First-principles data

| compound | space group | method | result | expt. |
|---|---|---|---|---|
| Zr2Te4O11Cl2 | P-1, triclinic | r2SCAN+rVV10 shifted to the HSE06 gap | refractive index at long wavelengths 2.07; electronic permittivity 4.29; refractive index at 589 nm 2.14; birefringence at long wavelengths 0.182; birefringence at 589 nm 0.210; Abbe number 23 | - |
| K4HgBi2 | R-3m | r2SCAN+rVV10 shifted to the HSE06 gap | refractive index at long wavelengths 2.61; electronic permittivity 6.83; refractive index at 589 nm 4.11; birefringence at long wavelengths 0.946; birefringence at 589 nm 3.588; onset of direct absorption at 1 per μm 1.49 eV | - |
| C5H11F3N2 | P-1, triclinic | r2SCAN+rVV10 shifted to the HSE06 gap | refractive index at long wavelengths 1.56; electronic permittivity 2.45; refractive index at 589 nm 1.58; birefringence at long wavelengths 0.171; birefringence at 589 nm 0.185; Abbe number 46 | - |
| Ba5Bi2O2 | P4/mmm, tetragonal | r2SCAN+rVV10 shifted to the HSE06 gap | refractive index at long wavelengths 2.88; electronic permittivity 8.29; refractive index at 589 nm 3.13; birefringence at long wavelengths 0.208; birefringence at 589 nm 0.044; onset of direct absorption at 1 per μm 0.98 eV | - |
| hexagonal LaBr3 | - | r2SCAN+rVV10 shifted to the HSE06 gap | refractive index at long wavelengths 2.02; electronic permittivity 4.09; refractive index at 589 nm 2.08; birefringence at long wavelengths 0.047; birefringence at 589 nm 0.052; Abbe number 27 | LaBr3 (P63/m): refractive index 2.05 (Ce-doped) |
| Ni(UO2)2(PO4)2·12H2O | P-1, triclinic | r2SCAN+U+rVV10 shifted to the HSE06 gap | refractive index at long wavelengths 1.59; electronic permittivity 2.52; refractive index at 589 nm 1.61; birefringence at long wavelengths 0.085; birefringence at 589 nm 0.082; Abbe number 49 | - |
| ordered Mg0.5Zn0.5Te | Cm, monoclinic | r2SCAN+rVV10 shifted to the HSE06 gap | refractive index at long wavelengths 2.48; electronic permittivity 6.16; refractive index at 589 nm 2.68; birefringence at long wavelengths 0.029; birefringence at 589 nm 0.041; onset of direct absorption at 1 per μm 2.59 eV | - |
| MoO2 | Fm-3m, cubic | r2SCAN+U shifted to the HSE06 gap | refractive index at long wavelengths 2.60; electronic permittivity 6.75; refractive index at 589 nm 2.72; Abbe number 18; onset of direct absorption at 1 per μm 3.59 eV; calculated onset above band gap 0.98 eV | - |
| FrNaCdSe2 | I-4m2, tetragonal | r2SCAN+rVV10 shifted to the HSE06 gap | refractive index at long wavelengths 2.24; electronic permittivity 5.01; refractive index at 589 nm 2.48; birefringence at long wavelengths 0.029; birefringence at 589 nm 0.060; onset of direct absorption at 1 per μm 2.20 eV | - |
| Cs2KCl3 | P-3m1 | r2SCAN+rVV10 shifted to the HSE06 gap | refractive index at long wavelengths 1.57; electronic permittivity 2.48; refractive index at 589 nm 1.59; birefringence at long wavelengths 0.003; birefringence at 589 nm 0.003; Abbe number 49 | - |
| RbPb3Br7 | C2/m, monoclinic | r2SCAN+rVV10 shifted to the HSE06 gap | refractive index at long wavelengths 2.20; electronic permittivity 4.83; refractive index at 589 nm 2.32; birefringence at long wavelengths 0.131; birefringence at 589 nm 0.174; Abbe number 13 | - |
| ordered Cs0.5K0.5EuBi | P4mm, tetragonal | r2SCAN+rVV10 shifted to the HSE06 gap | refractive index at long wavelengths 2.58; electronic permittivity 6.67; refractive index at 589 nm 2.63; birefringence at long wavelengths 0.150; birefringence at 589 nm 0.015; onset of direct absorption at 1 per μm 1.31 eV | - |